Crystal, System, Theory, Remark, Result
Cr at the Rh(111)/α-Al2O3(0001) coincidence interface with Al-terminated α-Al2O3, "one solute atom per 0.75 nm², matched at 3:1 surface cells, rotated by 30°, Al2O3 strained by -2.2% and -2.2%", DFT (r2SCAN), "not checked against measurements; an idealized interface, with no sites tried inside the Al2O3; the cell's two interfaces act on each other across the thin layer; the host has moments that may be an artifact", free-surface segregation energy of a solute from a substitutional site in bulk Rh to the Rh fracture surface (negative if bound) -0.31 eV
Cr at the Σ5 (210)[001] symmetric tilt grain boundary in fcc Rh, one solute atom per 0.81 nm², DFT (r2SCAN), not checked against measurements; the host has moments that may be an artifact, "surface binding energy of the solute relative to a substitutional site in bulk Rh, negative for binding, at the most stable site on either fracture surface -0.20 eV"
Ru at the coincidence-site-lattice interface Rh(111)/bcc Ta(110), "one solute atom per 0.75 nm², matched at 6:5 surface cells, rotated by 19.5°, Ta strained by -0.4% and -2.4%", DFT (r2SCAN), "not checked against measurements; an idealized interface, with no sites tried inside the Ta; the host has moments that may be an artifact; the conductor would break within itself first", "E_seg^FS (solute on the Ta fracture surface vs. substitutional in bulk Rh, negative if bound) -0.27 eV"
Zn at the coincidence interface of Rh(111) with TiN(001), "one solute atom per 1.00 nm², matched at 16:11 surface cells, rotated by 4.3°, TiN strained by 2.4% and -0.8%", DFT (r2SCAN), "not checked against measurements; an idealized interface, with no sites tried inside the TiN; the host has moments that may be an artifact", free-surface segregation energy of a solute from a substitutional site in bulk Rh to the Rh fracture surface (negative if bound) -0.56 eV